First-principles data

## Br2Cl2NbORb (C2, monoclinic)
r²SCAN+rVV10 results
number of 4p electrons per bromine atom in filled states: 5.4
Br 4p-band center vs. VBM (occupied states): -1.14 eV
number of 3p electrons per chlorine atom in filled states: 5.4
Cl 3p-band center vs. VBM (occupied states): -1.82 eV

## Ba6FS5 (C2/m, monoclinic)
r²SCAN+rVV10 results
number of 5p electrons per barium atom in filled states: 6.0
DOS-weighted average of E − E_F over occupied Ba 5p states: -14.51 eV
number of 3p electrons per sulfur atom in filled states: 5.3
DOS-weighted average of E − E_F over occupied S 3p states: -3.78 eV
number of 2p electrons per fluorine atom in filled states: 5.8
DOS-weighted average of E − E_F over occupied F 2p states: -6.81 eV